First-principles data

formula & case & method & remark & surface density of contacts between the film's Sc and the electrode's Mo [per nm²] & minimum Sc(film)–Mo(electrode) interatomic distance d$_{min}$ [Å] & average length of interfacial contacts between Sc atoms of the film and Mo atoms of the electrode [Å] \\
\hline
Mo(110)/w-Al$_{0.67}$Sc$_{0.33}$N(0001)/Mo(110) capacitor in short circuit & 8 cation planes thick, ordered alloy with zigzag chains of the rarer cation, bcc Mo strained to fit the film, single domain, with Ti in place of the metal of the electrode's first plane at its top interface, polarized toward the top interface, at the interface that the polarization points away from & r2SCAN+rVV10 & not checked against measurements; an interface reacted & 16.9 & 2.75 & 3.32 \\